First-principles data

| Formula | Space group | Case | Functional | Remark | Result |
|---|---|---|---|---|---|
| hydroxylated (001) face of anatase-phase TiO₂ bearing 4.7 terminal OH groups per square nanometer | - | surface Ti atom (bonded to 4 O, and to O of the adsorbate; 1.5 Å below the adsorbate-free surface's top heavy atom) beside the adsorbed product of the step OH* + tBuOH → OtBu* + H2O, adsorbed at an areal density of 0.78/nm² | r2SCAN+rVV10 | the real surface's full reconstruction is left out; the product may have lower forms | minimum Ti–O bond length 1.77 Å; largest bond length d(Ti–O) 2.04 Å; surface–adsorbate Ti–O bond length 1.81 Å |
| aqueous Si(OH)₂F-OSiH₃ + H₃PO₄ reaction (Si–O cleavage, SiO₂ cluster model) | - | with 2 extra explicit water molecules and 1 M etchant, via an associative route | ωB97M-V/SMD//B3LYP-D4 | this method missed its lab check; in ωB97M-V/SMD it lies below a neighboring minimum, so is no barrier from that side | G(TS3, Si-O breaking) − ΣG(isolated reactants) at 25 °C 51.2 kJ/mol |
| amorphous In-Zn mixed oxide with a molar In-to-Zn ratio of 5:1 | - | O atom (bonded to 3 In; 3.25 Å from the defect) at interstitial H (charge +1; as a hydroxyl; nearest metals In at 2.6 Å, In at 2.8 Å, In at 2.9 Å, In at 2.9 Å and In at 3.1 Å) | HSE06 on r2SCAN geometries | such values missed their lab check; a learned potential made the glass | ¹⁷O C_Q 4.01 MHz |
| Ir(acac)(CO)₂* → Ir(CH₃C(O)CC(CH₃)O)(CO)₂* + H* on Ir(111) with an B precoverage of 23.0 per nm² | - | 1.61 nm² cell, acac: acetylacetonate | RPBE//rev-vdW-DF2 | the layer has a lower arrangement that the search missed; the search may have missed a lower arrangement of the layer | activation energy from the adsorbed reactant 2.38 eV; transition-state energy relative to the gas-phase reactant 1.80 eV; transition-state energy relative to that on the clean surface, both referenced to the gas phase 1.23 eV |
| BSG (Si₃₀B₈O₇₂, B:Si = 4:15) | - | reaction B-O + H2 → B-H + H-O of one molecule with one B-O bond, reacted state of one typical bond of 1.37 Å, first shell of 3 O around the attacked B and 1 B + 1 Si around the departing O, whose bond angle is 118° | r2SCAN+rVV10 | the glass is a bond-switching model; the attacked bond doesn't fully break | Bader charge on B at the site of attack 2.27 e; net Bader charge on the departing O -1.51 e; Bader charge on the attacking H atom of the molecule -0.64 e; net Bader charge on the transferring H 0.70 e |
| 4H-SiC | - | C(Si)–Cl(C) complex, 4H polytype, charge +2, spin 1/2, on the hexagonal site of Si and the quasi-cubic site of C, about Cs symmetry, nucleus: C with 4 Si at 1.88 to 1.89 Å, 4.35 Å from the atom with the most spin, mean of 2 alike | DFT-HSE06 | - | smallest-magnitude principal value of the ¹³C hyperfine tensor 20.2 MHz; ¹³C hyperfine principal value A_2 (intermediate in magnitude) 20.3 MHz; A(¹³C) principal value (largest in magnitude) 24.8 MHz; part of the ¹³C hyperfine constant a_iso due to core-electron spin polarization -1.03 MHz |
| H-covered 2×2 GaN(0001) with adsorbed N adatoms | - | reaction Zn(C2H5)2(g) + H* → ZnC2H5* + C2H6(g) (exchange with a surface group; the molecule's C atom bonds to the surface group's H atom, and the rest of the molecule stays on the surface) at a surface N adatom, 1.05 nm² simulation cell | rev-vdW-DF2//r2SCAN+rVV10 | not checked against measurements | ΔE_ads before reaction (negative if bound) -0.49 eV; E_rxn (separated products vs. separated reactants) -0.87 eV; E(adsorbed products) − E(separated reactants), before desorption -1.11 eV; desorption energy of the gaseous product 0.24 eV |
| initial complex formed between RuO(NH₂)F₃ and NH₃ in the gas phase before protolytic cleavage to RuO(NH₂)₂F₂ and HF | - | spin multiplicity 1 | r2SCAN-D4//ωB97X-D3(BJ) | not checked against measurements | H_rel (298 K, separated reactants as zero) -81.2 kJ/mol |
| HfO2 | Pca21 | Mg on Hf's site next to Mg on Hf's site, charge -1, spin 1/2, about C1 symmetry, nucleus: O with 1 O at 1.33 Å, 1 Mg at 2.06 Å and 1 Hf at 2.30 Å, with the most spin | r2SCAN on HSE06 geometries | this charge is never the stable one; the electron may be partly the host's own; the sign means little, as η is near 1 | C_Q(¹⁷O) 13.3 MHz |
| gas-phase ligand-exchange reaction Ti(CH₃)₂I₂ + Al(CH₃)₃ → Ti(CH₃)₃I + Al(CH₃)₂I | - | - | CCSD(T)//ωB97X-D3(BJ) | not checked against measurements | enthalpy of reaction at 298 K 24.4 kJ/mol |
| the second intermediate in the aqueous cleavage of the Si-Si bond of Si(SiH3)(OH)2-SiH3 (a cluster model of silicon) by HF2⁻ | - | 6 further explicit waters, etchant at 1 mol/L, associative path; at this point: with the bond broken and a new group on the center | B3LYP-D4/C-PCM | - | Si–Si distance to the leaving group 4.153 Å; interatomic distance between Si and F in the new bond 1.628 Å; new bond–leaving group bond angle 127 deg |
| V_O with 2 H added near the interface of Al₂O₃ on As-terminated In₀.₅Ga₀.₅As(001) | - | depth 1.0 Å into a-Al₂O₃ above interface 1, the upper In₀.₅Ga₀.₅As(001) face with As termination | DFT-HSE06 | one site in one model; includes a wider rearrangement of the stack; not checked against measurements | −ΔE for the capture of 2 free H atoms, with q = 0 before and after capture 4.39 eV; energy to remove 2 H atoms to the free-atom limit, Fermi level at the top of the In₀.₅Ga₀.₅As valence band 4.39 eV; binding energy vs. 2 free H atoms (bound if > 0), Fermi energy at the centre of the In₀.₅Ga₀.₅As gap 4.39 eV; E_b relative to 2 isolated H atoms (E_b > 0 if bound), E_F at the conduction band minimum of In₀.₅Ga₀.₅As 4.39 eV |